DFT results

Crystal	Symmetry	Case	Functional	Remark	Result	experiment
Sn₂SbTe₂Se	#6	-	optB88-vdW	-	E_form -0.2 eV atom⁻¹	-
Sn3Ge3SeS3Te2	P1	P1 order with 38% unlike pairs	PET-OMAD-S (machine-learned potential)	-	E_form -0.3 eV atom⁻¹	-
Cd2Pb3S3Se2	R-3m	-	vdW-DF	doubtful: it includes the strain energy of another functional's geometry	E_form -0.7 eV atom⁻¹	-
CaPb₃Ge₂O₈	#5	+1% [010] uniaxial strain	DD-r2SCANH	-	computed energy gap 4.8 eV	-
Ni2Co3In3	P-62m	-	PET-OMat-S (machine-learned potential)	-	modulus of rigidity (Hill average) 17.11 GPa; E_Hill 48.77 GPa; stiffness matrix element C11 138.7 GPa; stiffness matrix element C12 128.0 GPa; stiffness matrix element C13 83.55 GPa; stiffness matrix element C33 128.9 GPa	-
PdAgBr6	C2/m	-	rev-vdW-DF2	-	DOS within ~0.2 eV of E_F 0.352 states/eV per atom	-
Ta₂MnPd₉	#123	-	r²SCAN	-	mean atomic volume 15 Å³ per atom	-
Pd₂Au₂Al	#139	-	SCAN+rVV10	-	computed energy gap 0.0 eV	-
Ta2Fe3Co	R-3m	spins parallel	GGA-PBEsol	-	DOS within ~0.2 eV of E_F 1.313 states/eV per atom; largest local magnetic moment (spin contribution) 1.093 μ_B	-
Ta7Co	Im-3m	-	r2SCAN+rVV10	-	mean atomic volume 17 Å³ per atom	-
RuPd₅	#12	-	RPA@PBEsol	doubtful: it includes the strain energy of another functional's geometry	E_form 0.1 eV atom⁻¹	-
ordered W₃Se₀.₅S₁.₅	#38	-	r2SCAN+rVV10	-	E_form 0.0 eV atom⁻¹	-
Nb₄Ni₃Rh	#47	-	SCAN+rVV10	-	DOS within ~0.2 eV of E_F 0.842 states/eV per atom	-
NbPt₂	#227	lattice parameters set to NbNi₂ values	r²SCAN	-	ν_VRH 0.327; polycrystalline longitudinal elastic wave velocity v_l 7.583 km s⁻¹; polycrystalline shear wave velocity 3.845 km s⁻¹; Debye temperature from elastic wave velocities 549.9 K	-
ordered Ga₀.₅Al₀.₅P₀.₅Sb₀.₅	#26	-	SG4	-	E_form -0.2 eV atom⁻¹	-
FeMnO₃	#11	-	PBEsol+DMFT	-	long-time d-shell moment in the paramagnet (maximum over sites) 3.785 μ_B; largest equal-time local magnetic moment of any d shell 3.815 μ_B	-
LaFeO₃	#74	(001) in-plane biaxial strain of +1.6%	HSE	-	largest local magnetic moment (spin contribution) 4.193 μ_B; strain energy per atom 5.551 meV/atom; average in-plane stress (tensile positive) 4.438 GPa	unstrained LaFeO3 (orthorhombic perovskite, Pnma): ordered moment 4.4 μB (for Fe, neutron diffraction)
ordered Mg₀.₂Cd₀.₆Zn₀.₂S₀.₆Se₀.₄	#1	ordered P1 structure with 47% unlike-atom pairs	SevenNet-0 (machine-learned potential)	-	compression modulus 50 GPa	-
Ir₃GaC	#221	-	SOGGA	-	E_form 0.4 eV atom⁻¹	-
MnCr₃Ga₄	#123	-	r²SCAN	doubtful: it includes the strain energy of another functional's geometry	E_form 0.0 eV atom⁻¹	-
Ga₄Al₃N₄As₃	#44	-	GGA-PBEsol	without LO-TO splitting	highest phonon wavenumber at q = 0 (without LO–TO splitting) 608 cm-1	-
BaZn2Si	R3m	-	r²SCAN	-	E_form -0.2 eV atom⁻¹	-
alpha-Ga₄GeO₈	#12	+3% [010] uniaxial strain	r²SCAN	-	largest O–ligand distance in the first coordination shell 2.077 Å; mean lateral strain ε_lat -1.042 %	-
alpha-MnSO₄	-	sheared by +4.5% between the [010] and [100] axes	mBJ	-	net magnetization 0.8 μ_B/atom	-
Ru₂Ir₉Co	#123	pressure: 4.5 GPa	MACE-MPA-0 (machine-learned potential)	-	mean atomic volume 14 Å³ per atom	-
Ir₃Co₄Pt	#99	-	GGA-PBEsol	-	DOS within ~0.2 eV of E_F 1.300 states/eV per atom; spin polarization near the Fermi level -14.48 %; largest local magnetic moment (spin contribution) 1.672 μ_B; local orbital moment on the most magnetic species 0.057 μ_B	-
Sc₂Mn₃Fe	#194	-	HSE	-	computed energy gap 0.0 eV	-
Cr₈Co₆PdPt	#10	-	r²SCAN	-	compression modulus 212 GPa	-
Al₇N₂P₂As₃	#8	lattice parameters set to Ga₇N₂P₂As₃ values	RS-DDH	-	computed energy gap 1.7 eV	-
U₂N₂Te	#139	sheared by +5.4% between the [100] and [001] axes	GGA-PBEsol	-	computed energy gap 0.0 eV	-
TiRuAl₂	#216	(111) in-plane biaxial strain of +2.25%	vdW-DF-C09	doubtful: the gap is so narrow that the bands may be inverted	orientationally averaged effective hole mass (harmonic average) 0.650 m₀	-
černýite (Cu₂CdSnS₄)	-	uniaxial ε_[110] = +1%, ε_⊥ = 0	HSE	-	mean nearest-neighbour distance 2.385 Å; distance from tin to the closest atom in its first coordination shell 2.419 Å; largest Sn–ligand distance in the first coordination shell 2.422 Å	-